PBEsol run on Cs4HfSnCl12 in R-3m, -1.5% biaxial strain in the (10-10) plane finished: out-of-plane strain ε⊥ for the (101̄0) orientation = 1.116 %
PBEsol run on rhombohedral AuPd in R3̄m, (101̄0) biaxial strain, ε = -1.5% finished: out-of-plane strain ε⊥ for the (101̄0) orientation = 1.875 %
PBEsol run on rhombohedral In₄P₃As in R3̄m, (101̄0) biaxial strain, ε = -1.6% finished: out-of-plane strain ε⊥ for the (101̄0) orientation = 1.517 %
PBEsol run on rhombohedral Cd₄SeTe₃ in R3m, (101̄0) biaxial strain, ε = +3% finished: out-of-plane strain ε⊥ for the (101̄0) orientation = -3.025 %